Simulation summary

Q: What does HSE06 hybrid DFT give for phosphorus at the selenium position (site 2 of 3) in Ba6 S1 Se5 [C2/m] (1 of 15 replaced)?
A: The calculated energy gap between occupied and unoccupied states is 1.175 eV, the total spin magnetic moment of the cell is 1 μB and the largest local spin magnetic moment μ_spin is 0.716 μB.

Q: What does CAM-B3LYP give for neutral indium on the antimony site (next to 1 Al and 3 Ga) in Al1 Ga4 In2 Sb7 [Imm2] (periodic cell with 28 atoms) (remark: doubtful: the moment doesn't fit the electron count, so bands are partly filled on this k-mesh)?
A: The calculated energy gap between occupied and unoccupied states is 0.000 eV, the total spin magnetic moment of the cell is 0.750 μB and the largest local spin magnetic moment μ_spin is 0.098 μB.

Task: estimate the r2SCAN meta-GGA result for B2 ScIr [Pm-3m].
Answer: calculated energy gap between occupied and unoccupied states 0.000 eV

Q: What does r2SCAN meta-GGA give for nitrogen at the oxygen position in O6 Os1 Ru1 Sr1 [P312] (with 2.78% nitrogen) (remark: doubtful)?
A: The calculated energy gap between occupied and unoccupied states is 0.000 eV.

Task: estimate the SCAN+rVV10 result for Ga3 In5 Sb8 [P1].
Answer: calculated energy gap between occupied and unoccupied states 0.000 eV

Q: What does HSE06 hybrid DFT give for Sb1 Te1 [P-3m1]?
A: The calculated energy gap between occupied and unoccupied states is 0.057 eV.

Q: What does DFT (PBEsol) give for antimony at the sulfur position (site 3 of 3) in Pb6 S5 Se1 [Pmmm] (1 of 10 replaced)?
A: The calculated energy gap between occupied and unoccupied states is 0.000 eV.

Task: estimate the r2SCAN meta-GGA result for tellurium at the sulfur position in Rh1 S1 Sn1 [P-1] (1 of 12 replaced).
Answer: calculated energy gap between occupied and unoccupied states 0.197 eV

Q: What does HSE06 hybrid DFT give for Cd substituting for In in a sheet of In2Si2P3Br3 (25% Cd)?
A: The calculated energy gap between occupied and unoccupied states is 0.000 eV.

Task: estimate the HSE06 hybrid DFT result for neutral phosphorus on the indium site (next to 3 As and 1 P) in As5 Ga2 In4 P1 [C2] (periodic cell with 36 atoms).
Answer: calculated energy gap between occupied and unoccupied states 0.000 eV

Q: What does AM05 give for a neutral magnesium monovacancy in Cd1 Mg1 O2 [I-42d] (periodic cell with 32 atoms)?
A: The calculated energy gap between occupied and unoccupied states is 0.000 eV.

Q: What does r2SCAN meta-GGA give for a neutral indium monovacancy (site 6 of 6) in Al2 In6 P7 Sb1 [R3m] (periodic cell with 48 atoms) (remark: doubtful: the moment doesn't fit the electron count, so bands are partly filled on this k-mesh)?
A: The calculated energy gap between occupied and unoccupied states is 0.000 eV and the calculated widest band gap in the vicinity of the Fermi level is 0.238 eV.

Task: estimate the r2SCAN meta-GGA result for a neutral gallium monovacancy (site 2 of 6) in Al2 Ga6 N1 P7 [Pm] (periodic cell with 32 atoms).
Answer: calculated energy gap between occupied and unoccupied states 0.000 eV

Task: estimate the WC result for indium at the cadmium position (site 2 of 2) in Cd1 O2 Zn1 [P2] (1 of 6 replaced).
Answer: calculated energy gap between occupied and unoccupied states 0.000 eV

Task: estimate the BEEF-vdW result for neutral tin on the antimony site in Bi1 Sb1 Se5 Sn2 [Cm] (periodic cell with 36 atoms).
Answer: calculated energy gap between occupied and unoccupied states 0.000 eV

Q: What does DD-r2SCANH give for neutral lithium on the titanium site in Li1 N1 O1 Ti1 [Pmmn] (periodic cell with 32 atoms)?
A: The calculated energy gap between occupied and unoccupied states is 0.000 eV.

Task: estimate the HSE06 hybrid DFT result for a neutral Pb interstitial in Pb4Se3Te [Cmmm] (32-atom cell).
Answer: calculated energy gap between occupied and unoccupied states 0.020 eV

Q: What does SCAN+rVV10 give for silicon at the phosphorus position in As1 In4 N2 P1 [P-42m] (1 of 4 replaced)?
A: The calculated energy gap between occupied and unoccupied states is 0.000 eV.

Q: What does HSE06 hybrid DFT give for Al4 As2 Bi1 Ga8 Sb9 [P3m1] (intermediate pair)?
A: The calculated energy gap between occupied and unoccupied states is 0.120 eV.

Q: What does vdW-DF3-opt2 give for tellurium at the antimony position (site 3 of 3) in Al1 In4 Sb5 [I-4m2] (with 20% tellurium)?
A: The calculated energy gap between occupied and unoccupied states is 0.000 eV.

Q: What does HSE12 give for As1 Nb3 P5 Ta3 [P1]?
A: The calculated energy gap between occupied and unoccupied states is 0.000 eV.

Task: estimate the HSE06 hybrid DFT result for In substituting for Zn (site 3 of 4) in CdZnTe2 [Cm] (1 in 12).
Answer: calculated energy gap between occupied and unoccupied states 0.000 eV

Q: What does r2SCANh give for a neutral oxygen monovacancy (next to 1 Bi, 1 Ir and 1 Sc) in Bi1 Ir1 O8 Sc2 [Cmmm] (periodic cell with 24 atoms) (remark: not the ground state)?
A: The calculated energy gap between occupied and unoccupied states is 1.318 eV, the total spin magnetic moment of the cell is 3.998 μB and the largest local spin magnetic moment μ_spin is 1.193 μB.

Q: What does HSE06 hybrid DFT give for a neutral lead monovacancy (next to 1 Se and 5 Te) in Cd1 Pb2 Se1 Te2 [C2/m] (periodic cell with 36 atoms)?
A: The calculated energy gap between occupied and unoccupied states is 0.000 eV.

Task: estimate the HISS result for a neutral indium monovacancy (site 1 of 4) in Al4 As7 In4 P1 [R3m] (periodic cell with 48 atoms).
Answer: calculated energy gap between occupied and unoccupied states 0.000 eV

Task: estimate the B1WC result for a neutral bromine monovacancy (site 2 of 2) in Bi1 Br6 Li2 Na1 [R3] (periodic cell with 40 atoms).
Answer: calculated energy gap between occupied and unoccupied states 1.865 eV, total spin magnetic moment of the cell 1 μB and largest local spin magnetic moment μ_spin 0.412 μB

Task: estimate the DFT-LDA result for a neutral gallium monovacancy (site 2 of 3) in Ga3 In1 S1 Te3 [P3m1] (periodic cell with 32 atoms).
Answer: calculated energy gap between occupied and unoccupied states 0.000 eV

Q: What does optB88-vdW give for chlorine at the nitrogen position in zinc-blende indium mononitride (1 of 16 replaced)?
A: The calculated energy gap between occupied and unoccupied states is 0.000 eV.

Task: estimate the HSE03 result for gold at the palladium position in a sheet of Ge1 Pd1 S3 (1 of 4 replaced).
Answer: calculated energy gap between occupied and unoccupied states 0.000 eV

Task: estimate the HSE06 hybrid DFT result for Mg1 O5 V2 [Cmcm].
Answer: calculated energy gap between occupied and unoccupied states 3.495 eV and largest local spin magnetic moment μ_spin 1.025 μB

Task: estimate the HSE06+D3(BJ) result for tin at the gallium position (site 1 of 4) in Ga4 In4 S1 Se7 [Cm] (1 of 8 replaced).
Answer: calculated energy gap between occupied and unoccupied states 0.000 eV

Task: estimate the r2SCAN meta-GGA result for a neutral F vacancy in BaAlGeF [P4/nmm] (32-atom cell).
Answer: calculated energy gap between occupied and unoccupied states 0.000 eV